Calculated properties

Calculations on CuPt-ordered Ga2AsSb(11-20) (slab thickness = 6.3 Å) with DFT (LDA) (remark: doubtful: it includes the strain energy of another functional's geometry) yield a surface energy of 0.70 J/m2. Calculations on InAs(110) (slab thickness = 12.9 Å) with DFT-PBE yield a surface energy of 0.48 J/m2. Experiment gives it a surface energy of 0.43 J/m² (single crystal, (110) face, indentation). With vdW-DF, we obtain for rhombohedral NaInSe2(11-20) in R-3m (slab thickness = 6.0 Å) (remark: doubtful: it includes the strain energy of another functional's geometry) a surface energy of 0.47 J/m2. With DFT-PBEsol, we obtain for rhombohedral BeZn3S3Se(11-20) in R3m (slab thickness = 5.6 Å) a surface energy of 0.48 J/m2. Calculations on hexagonal TaS(11-20) in P-6m2 (slab thickness = 6.5 Å) with BLYP (remark: doubtful: it includes the strain energy of another functional's geometry) yield a surface energy of 0.70 J/m2. With PBE+D4, we obtain for tetragonal In3P2As(100) in I-4m2 (slab thickness = 8.4 Å) (remark: doubtful: it includes the strain energy of another functional's geometry) a surface energy of 0.74 J/m2. With r2SCAN+rVV10, we obtain for the (10-10) surface of C14 TaCo2 in P63/mmc (8.3 Å film) (remark: doubtful: it includes the strain energy of another functional's geometry) a surface energy of 3.22 J/m2. With PET-OMAD-S (machine-learned potential), we obtain for the (110) surface of WGe2 in I4/mmm (9.4 Å film) a surface energy of 1.68 J/m2. With DFT (r2SCAN), we obtain for rhombohedral Sc2O3(0001) in R-3c (slab thickness = 4.8 Å) a surface energy of 1.66 J/m2. With rigid-ion Morse (force field), we obtain for rock salt ZnO(001) (slab thickness = 13.0 Å) a surface energy of 1.01 J/m2. With DFT-PBEsol, we obtain for monoclinic ScVB2(010) in P2_1/m (slab thickness = 4.6 Å) a surface energy of 2.87 J/m2. With WC, we obtain for cubic PbF2(111) in Fm-3m (slab thickness = 13.6 Å) (remark: doubtful: it includes the strain energy of another functional's geometry) a surface energy of 0.21 J/m2. With DFT (r2SCAN), we obtain for monoclinic Sn2PbSi(010) in P2_1/m (slab thickness = 4.4 Å) a surface energy of 0.49 J/m2. Calculations on trigonal InGaAlSb3(11-20) in P3m1 (slab thickness = 4.5 Å) with PET-OMAD-S+D3(BJ) (machine-learned potential) yield a surface energy of 0.66 J/m2. With SCAN, we obtain for B3 AlP(110) (slab thickness = 17.4 Å) (remark: doubtful: it includes the strain energy of another functional's geometry) a surface energy of 1.06 J/m2. Calculations on the (100) surface of TiPtSi2 in Pmn21 (6.1 Å film) with PET-MAD-S 1.6 (machine-learned potential) yield a surface energy of 1.33 J/m2. With MACE-MPA-0 (machine-learned potential), we obtain for monoclinic NbW2Mo3(100) in C2/m (slab thickness = 9.5 Å) a surface energy of 3.79 J/m2. With DFT-PBEsol, we obtain for the (010) surface of TaNbAsP in Imm2 (5.1 Å film) a surface energy of 2.85 J/m2. With DFT-PBE, we obtain for monoclinic MgZnO2(010) in Cm (slab thickness = 4.9 Å) (remark: doubtful: it includes the strain energy of another functional's geometry) a surface energy of 1.18 J/m2. With DFT (LDA), we obtain for orthorhombic TlBiCl4(010) in Cmmm (slab thickness = 5.1 Å) (remark: doubtful: it includes the strain energy of another functional's geometry) a surface energy of 0.11 J/m2. Calculations on MgO(001) (slab thickness = 6.4 Å) with DFT-PBE yield a surface energy of 0.90 J/m2. As measured, it has a surface energy of 1.2 J/m² (rock-salt, (001) face). Calculations on bcc Fe(110) (slab thickness = 7.9 Å) with DFT-PBEsol yield a surface energy of 2.91 J/m2. In experiments on Fe (bcc, Im-3m), the mean surface energy is 2.1 J/m². With DFT (r2SCAN), we obtain for rock salt CaSe(110) (slab thickness = 10.4 Å) a surface energy of 0.91 J/m2. Calculations on the (100) surface of Ba2CaB2O6 in C2/m (12.6 Å film) with DFT-PBEsol yield a surface energy of 0.87 J/m2. Calculations on the (110) surface of B2 TiRu in Pm-3m (6.5 Å film) with PET-MAD-S 1.6 (machine-learned potential) yield a surface energy of 2.88 J/m2. Calculations on trigonal Ni2In3(0001) in P-3m1 (slab thickness = 10.5 Å) with MACE-MPA-0 (machine-learned potential) yield a surface energy of 0.90 J/m2. Calculations on fcc Zr(001) (slab thickness = 4.5 Å) with DFT-PBEsol yield a surface energy of 1.43 J/m2. As measured, Zr (α (hcp), P63/mmc) has a mean surface energy of 1.9 J/m². Calculations on the (001) surface of CrB-type NbB in Cmcm (9.5 Å film) with DFT-PBEsol yield a surface energy of 3.56 J/m2. Calculations on trigonal InAl2P3(11-20) in P3m1 (slab thickness = 6.0 Å) with DFT (r2SCAN) yield a surface energy of 0.94 J/m2. With DFT-PBEsol, we obtain for the (010) surface of baddeleyite-type TiO2 in P21/c (9.7 Å film) a surface energy of 2.21 J/m2. Experiment gives TiO2 (rutile, P42/mnm) a mean surface energy of 2.2 J/m² (surface enthalpy). With DFT-PBEsol, we obtain for the (110) face of tetra-auricupride (AuCu) (slab thickness = 16.0 Å) a surface energy of 1.42 J/m2. Calculations on tetragonal BPS4(100) in I-4 (slab thickness = 13.2 Å) with DFT-PBEsol yield a surface energy of 0.59 J/m2.